Task: estimate the DFT (PBEsol) result for Mo on the Si site at the (110) twin boundary in MnP-type NiSi (one segregated atom for every 0.68 nm² of boundary) (remark: not checked against measurements).
Answer: ΔE_seg for the lowest-energy segregation site, bulk NiSi substitutional reference (negative = attractive) -1.30 eV